zeta-niobium(V) oxide was studied in DFT-r2SCAN, where its mean Bader basin volume (Nb) equals 9.2 Å³ and its mean Bader basin volume (O) equals 13.2 Å³. Fe₄YLa₃O₁₂ in Pm, #6 was studied in r2SCAN+U, where its mean Bader basin volume (La) equals 17.3 Å³, its mean Bader basin volume (Y) equals 12.6 Å³, its mean Bader basin volume (Fe) equals 7.3 Å³ and its mean Bader basin volume (O) equals 12.2 Å³. Within DFT-r2SCAN, Au₃Pt₂Pd₆ in P1̄, #2 is found to have a mean Bader basin volume (Pd) of 14.7 Å³, a mean Bader basin volume (Pt) of 17.0 Å³ and a mean Bader basin volume (Au) of 16.7 Å³. PtPb2 in I4/mcm was studied in DFT-r2SCAN, where its mean Bader basin volume (Pt) equals 22.1 Å³ and its mean Bader basin volume (Pb) equals 24.7 Å³. Within r2SCAN+rVV10, tin monosulfide in R3m, #160 is found to have a mean Bader basin volume (Sn) of 22.5 Å³ and a mean Bader basin volume (S) of 26.6 Å³. Within DFT-r2SCAN, Ga₂Au₈Ag in C2/m, #12 is found to have a mean Bader basin volume (Ag) of 15.7 Å³, a mean Bader basin volume (Au) of 18.9 Å³ and a mean Bader basin volume (Ga) of 12.2 Å³. ZnMg₄Sr in Pmma, #51 was studied in DFT-r2SCAN, where its mean Bader basin volume (Sr) equals 23.4 Å³, its mean Bader basin volume (Mg) equals 19.0 Å³ and its mean Bader basin volume (Zn) equals 53.6 Å³. Within DFT-r2SCAN, Ag₂Sc₂Y in P4/mbm, #127 is found to have a mean Bader basin volume (Y) of 22.6 Å³, a mean Bader basin volume (Sc) of 14.1 Å³ and a mean Bader basin volume (Ag) of 31.9 Å³. Within r2SCAN+rVV10, In₄Cu₃Ba₈N₅ in Immm, #71 is found to have a mean Bader basin volume (Ba) of 27.3 Å³, a mean Bader basin volume (Cu) of 19.3 Å³, a mean Bader basin volume (In) of 34.7 Å³ and a mean Bader basin volume (N) of 16.3 Å³. Tl₂BrCl in Fm3̄m, #225 was studied in r2SCAN+rVV10, where its mean Bader basin volume (Tl) equals 28.1 Å³, its mean Bader basin volume (Br) equals 31.5 Å³ and its mean Bader basin volume (Cl) equals 28.5 Å³. Within r2SCAN+rVV10, C₁₀H₁₀ClCrNO₃ in P1̄, #2 is found to have a mean Bader basin volume (N) of 13.8 Å³, a mean Bader basin volume (H) of 5.8 Å³, a mean Bader basin volume (Cr) of 7.8 Å³, a mean Bader basin volume (C) of 10.5 Å³, a mean Bader basin volume (O) of 18.6 Å³ and a mean Bader basin volume (Cl) of 32.3 Å³. Within DFT-r2SCAN, Ga₂Ir₃Mg in P4/mmm, #123 is found to have a mean Bader basin volume (Mg) of 4.8 Å³, a mean Bader basin volume (Ir) of 20.1 Å³ and a mean Bader basin volume (Ga) of 9.7 Å³. Within DFT-r2SCAN, Ta₄CoS₈ in P6₃/mmc, #194 is found to have a mean Bader basin volume (Co) of 10.5 Å³, a mean Bader basin volume (Ta) of 12.9 Å³ and a mean Bader basin volume (S) of 21.1 Å³. Within DFT-r2SCAN, In₄AgLa₅ in P4/mmm, #123 is found to have a mean Bader basin volume (La) of 26.1 Å³, a mean Bader basin volume (Ag) of 30.1 Å³ and a mean Bader basin volume (In) of 35.5 Å³. Ga₂ZnTi₃ in P4/mmm, #123 was studied in DFT-r2SCAN, where its mean Bader basin volume (Ti) equals 12.0 Å³, its mean Bader basin volume (Zn) equals 18.4 Å³ and its mean Bader basin volume (Ga) equals 19.2 Å³. Within DFT-r2SCAN, Na2Tl2PdO6 in C2/m is found to have a mean Bader basin volume (Na) of 8.7 Å³, a mean Bader basin volume (Tl) of 16.6 Å³, a mean Bader basin volume (Pd) of 11.0 Å³ and a mean Bader basin volume (O) of 15.1 Å³. TaNb2VSe8 in R3m was studied in r2SCAN+rVV10, where its mean Bader basin volume (Ta) equals 13.9 Å³, its mean Bader basin volume (Nb) equals 13.8 Å³, its mean Bader basin volume (V) equals 10.3 Å³ and its mean Bader basin volume (Se) equals 26.5 Å³. Within DFT-r2SCAN, Ag₂Cl₂F in Cc, #9 is found to have a mean Bader basin volume (Ag) of 17.7 Å³, a mean Bader basin volume (Cl) of 25.0 Å³ and a mean Bader basin volume (F) of 15.1 Å³. Within r2SCAN+rVV10, C₁₄H₁₂B₂F₈N₂O₂ in P2₁/c, #14 is found to have a mean Bader basin volume (C) of 9.1 Å³, a mean Bader basin volume (H) of 5.4 Å³, a mean Bader basin volume (B) of 1.0 Å³, a mean Bader basin volume (O) of 17.1 Å³, a mean Bader basin volume (N) of 10.9 Å³ and a mean Bader basin volume (F) of 16.0 Å³. ullmannite-type NiSbSe was studied in DFT-r2SCAN, where its mean Bader basin volume (Ni) equals 12.7 Å³, its mean Bader basin volume (Sb) equals 22.0 Å³ and its mean Bader basin volume (Se) equals 22.1 Å³. Within r2SCAN+rVV10, Sr3TaP3O in Pnma is found to have a mean Bader basin volume (Sr) of 19.7 Å³, a mean Bader basin volume (Ta) of 16.2 Å³, a mean Bader basin volume (P) of 38.8 Å³ and a mean Bader basin volume (O) of 16.8 Å³. CH₃Cl₃Sn in Pnma, #62 was studied in r2SCAN+rVV10, where its mean Bader basin volume (Sn) equals 16.5 Å³, its mean Bader basin volume (C) equals 13.5 Å³, its mean Bader basin volume (H) equals 6.4 Å³ and its mean Bader basin volume (Cl) equals 33.0 Å³. Within r2SCAN+rVV10, C₁₉H₁₆N₂ in P1̄, #2 is found to have a mean Bader basin volume (C) of 10.3 Å³, a mean Bader basin volume (H) of 6.7 Å³ and a mean Bader basin volume (N) of 14.5 Å³. BiInCo₂Nb₂ in I4̄2d, #122 was studied in DFT-r2SCAN, where its mean Bader basin volume (Nb) equals 16.1 Å³, its mean Bader basin volume (Co) equals 15.5 Å³, its mean Bader basin volume (In) equals 20.0 Å³ and its mean Bader basin volume (Bi) equals 24.2 Å³.